LDA gives the (100) facet of Tl3ClBr2 in Immm (11.5 Å film) an electron affinity of 3.70 eV. TASK gives a two-dimensional structure of Al2Se5 (aluminum selenide) in C2/m (4 layers) an electron affinity of 3.46 eV. r2SCAN predicts that a two-dimensional structure of lead diiodide in P3m1 (3 layers) has an electron affinity of 3.70 eV. HSE06+D3 predicts that a two-dimensional structure of ordered Hf0.75Ti0.25S0.5Se1.5 in C2/m (1 layer) has an electron affinity of 5.09 eV.